Simulation summary

According to r²SCAN+rVV10, a Br atom (bonded to Si) of intact adsorbed SiBr4 on Ru(0001), with a quarter layer of O in hcp hollows (2×2) (coverage 0.99 per nm²) (remark: at best metastable, as a reacted form is lower) has a bond length Br-Si of 2.24 Å and a height above the adsorbate-free surface's top heavy atom of 4.0 Å.